K2InCl5·H2O (Pnma, No. 62) / r2SCAN shifted to the HSE06 gap / refractive index at 589 nm (along a): 1.65 / refractive index at 589 nm (along b): 1.68 / refractive index at 589 nm (along c): 1.66
CsHgCl3 (P32, No. 145) / r2SCAN+rVV10 shifted to the HSE06 gap / refractive index at 589 nm (across c): 1.98 / refractive index at 589 nm (along c): 1.99; vs lab value: CsHgCl3 (phase not stated): refractive index = 1.792, refractive index = 1.779 (at 589 nm)
C7H6CuN5 (P21, No. 4) / r2SCAN+rVV10 shifted to the HSE06 gap / refractive index at 589 nm (at 31° from c): 1.82 / refractive index at 589 nm (along b): 1.91 / refractive index at 589 nm (at 55° from a): 1.95
CrP2O8 (C2/c, No. 15) / r2SCAN shifted to the HSE06 gap / refractive index at 589 nm (along b): 3.36 / refractive index at 589 nm (at 38° from c): 2.05 / refractive index at 589 nm (at 21° from a): 2.46